## amorphous InGaZnO4 (cooled at 3 K/ps), Ga atom (bonded to 4 O; 3.61 Å from the defect) at an O vacancy holding two H (charge 0; as two H on metals; the missing O was bonded to 1 In, 1 Ga and 1 Zn; nearest metals Zn at 2.1 Å, In at 2.1 Å, Zn at 2.7 Å, Ga at 3.0 Å and Ga at 3.1 Å)
r²SCAN results
remark: not checked against measurements; a learned potential made the glass; with the core hole its sign may differ
initial-state contribution to the Ga 1s binding energy shift from the average over Ga atoms in the defect-free film: 0.38 eV
Ga 1s BE shift (initial state only, same atom, defective minus pristine): -0.14 eV